First-principles data

Crystal & Method & Initial-state W-O bond length for the ligand that is lost [Å] & Cumulative Wiberg-Mayer bond order of the leaving ligand to the remaining fragment & Relaxed bond stiffness (inverse compliance) of the bond being cleaved [N/m] & QTAIM charge of the leaving ligand in the reactant [e] & Electronic dissociation energy to unrelaxed fragments [kJ/mol] \\
\hline
the gas-phase reaction WCl5(OSiMe3) → WCl5 + OSiMe3 & PBE0-D3(BJ) & 1.802 & 1.17 & 516 & -0.33 & 464 \\
gas-phase reaction W(OiPr)6 → W(OiPr)5 + OiPr & PBE0-D3(BJ) & 1.917 & 0.81 & 297 & -0.56 & 430 \\
gas-phase reaction WOF4 → WF4 + O & PBE0-D3(BJ) & 1.666 & 1.96 & 1038 & -0.80 & 759 \\
gas-phase reaction WO2I2 → WOI2 + O & PBE0-D3(BJ) & 1.687 & 1.85 & 925 & -0.84 & 704 \\